{"compound": "Cu2Na3O6Os", "space_group": "C2/m", "method": "DFT-r2SCAN", "theoretical direct gap E_g^dir [eV]": 0.75}
{"compound": "Ir4LaMn2Si2", "space_group": "I4/mmm", "method": "DFT-r2SCAN", "theoretical E_g [eV]": 0.00}
{"compound": "FInYb3", "space_group": "Pm-3m", "method": "DFT-r2SCAN", "E_form [eV/atom]": -1.37}
{"compound": "ZrAl2 (zirconium dialuminide)", "space_group": "Fd-3m", "method": "DFT-r2SCAN", "volume per atom [Å³ per atom]": 17.6}
{"compound": "CuKMn2O6", "space_group": "Cmcm", "method": "r²SCAN+U", "volume per atom [Å³ per atom]": 13.7}
{"compound": "Fe3Li2O8V", "space_group": "Amm2", "method": "DFT-HSE06", "theoretical E_g [eV]": 3.26}
{"compound": "CsCl-type rubidium bromide", "method": "AFQMC on cohesion (against r²SCAN+rVV10)", "ΔE_coh (AFQMC − DFT) [eV/atom]": -0.04}
{"compound": "As5Cs3O9", "space_group": "P31m", "method": "DFT-HSE06", "theoretical direct gap E_g^dir [eV]": 4.51}